DFT results

orthopyroxene MgGeO3, Al_Ge, Wyckoff site 8c, atomic coordinates 0.19, 0.03, 0.84 | r2SCAN with HSE06 band edges | transition level ε(0/−1) measured from the VBM: 1.52 eV | transition level ε(0/−1) measured down from the CBM: 3.48 eV
Co3GaAl2 (P4/mmm), (100) surface, ending in half a plane of GaAl2 over 3 Co | DFT (r2SCAN) | surface energy σ: 2.68 J/m^2
kotoite (Mg3B2O6), Si_B, defect formation energy minimized over growth conditions | r2SCAN with HSE06 band edges | charge-state +1 formation energy (EF at the VB maximum): -2.76 eV | charge-state 0 formation energy (EF at the VB maximum): 2.77 eV | charge-state -1 formation energy (EF at the VB maximum): 7.84 eV
Sb3Se4(0001) (#166), top layer Se, then Sb | r2SCAN+rVV10 | work function: 4.60 eV
AlN, V_Al-Be_Al associate | hybrid DFT (HSE06) (remark: Be_Al–v_Al(-4) may not be converged; Be_Al–v_Al can rearrange into a lower defect; v_Al can rearrange into a lower defect) | binding energy Eb for Fermi level at the conduction band minimum (> 0 is attractive): -1.44 eV
InP, V_In-Sn_In associate | hybrid DFT (HSE06) (remark: Sn_In–v_In can rearrange into a lower defect) | transition level ε(−1/−2) measured from the VBM: 0.71 eV | transition level ε(−1/−2) measured down from the CBM: 0.64 eV
Al7GaO12 (#148), Dy_Ga | r2SCAN with HSE06 band edges | ZPL energy for electron capture by the +1 charge state: 6.23 eV | relaxation energy for electron capture in charge state +1: 1.58 eV | mean phonon energy Eph for capture of an electron by the +1 charge state: 83 meV | lower bound on the Huang–Rhys factor S for electron capture in charge state +1: 19.1 | classical nonradiative multiphonon (NMP) barrier for electron capture in charge state +1: 3.43 eV | peak emission energy Eem for electron capture at charge +1 (if radiative): 4.65 eV
Hf3O3N2 (#63), V_N | r2SCAN with HSE06 band edges (remark: further charges may be stable) | transition level ε(+3/+2) measured from the VBM: 1.51 eV | transition level ε(+3/+2) measured down from the CBM: 3.06 eV | transition level ε(+2/+1) measured from the VBM: 2.04 eV | transition level ε(+2/+1) measured down from the CBM: 2.54 eV | transition level ε(+1/0) measured from the VBM: 3.89 eV | transition level ε(+1/0) measured down from the CBM: 0.69 eV
BiGaTeO6 (P312), (11-20) surface, ending in 2 O over O, from the bulk band edges | hybrid DFT (HSE06) | VBM depth below vacuum: 7.57 eV
CrB-type YGe (Cmcm), dilute Ta solute | DFT (r2SCAN) (remark: it replaces Y) | solution energy referenced to the solute chemical potential at saturation: 1.33 eV | volume change: -15.9 Å³ per solute atom
W3Sr5O14(001) (#9), top layer Sr, then Sr and O | DFT (r2SCAN) | surface energy σ: 1.15 J/m^2
La21Mn8C12Bi7 (#225), V_La⁰, Wyckoff position 4a at (0, 0, 0), La-rich limit | DFT (r2SCAN) | unrelaxed formation energy E_f: 1.46 eV | change in total magnetic moment: 0.0 μB